With r2SCAN+SOC, we obtain for a germanium atom occupying a gallium lattice site (GeGa) in Ga1 Ti2 in #194 (1 of 12 replaced) a density of states within about 0.4 eV of the Fermi level of 0.938 states/eV per atom. With DFT (PBEsol), we obtain for a neutral yttrium self-interstitial (Yᵢ) in Bi1 O2 Y2 in #139 (25-site supercell) a density of states within about 0.4 eV of the Fermi level of 0.182 states/eV per atom. With r2SCAN meta-GGA, we obtain for a lead atom occupying an indium lattice site (PbIn) in hexagonal Sc₃In (doped with 16.7% lead) (remark: doubtful) a density of states within about 0.4 eV of the Fermi level of 1.339 states/eV per atom. With rev-vdW-DF2, we obtain for a tungsten atom occupying a molybdenum lattice site (WMo) (site 2 of 2) in Mo2 N4 Nb1 Ti1 in #10 (doped with 25% tungsten) a density of states within about 0.4 eV of the Fermi level of 0.343 states/eV per atom. Calculations on VIr3 in I4/mmm with DFT-LDA yield a density of states within about 0.4 eV of the Fermi level of 0.811 states/eV per atom. With vdW-DF-C09, we obtain for Si5 Sn1 in #164 a density of states within about 0.4 eV of the Fermi level of 0.098 states/eV per atom. With r2SCAN meta-GGA, we obtain for a platinum atom occupying a nickel lattice site (PtNi) in Ge1 Ni1 Pd1 Si1 in #4 (1 of 8 replaced) a density of states within about 0.4 eV of the Fermi level of 0.316 states/eV per atom. Calculations on Nb2C in Pnma with DFT (PBEsol) yield a density of states within about 0.4 eV of the Fermi level of 0.476 states/eV per atom.